Calculated properties

* Ta₃Mn₃Ir₃Al₂Tl [Imm2]: r2SCAN+rVV10+SOC calculated minimum direct band gap 0.649 eV